Simulation summary

- initially clean AlN(10-10) after adsorption of 8.6 Cl atoms per nm², A = 0.93 nm² per surface cell: r²SCAN+rVV10 (remark: a rebuilt layer, which a real surface needn't reach; from a provisional projection) mean ICOHP for Cl-Al pairs where the added Cl binds to 2 Al -4.50 eV, mean ICOBI per Cl–Al bond, added Cl with 2 Al neighbors 0.51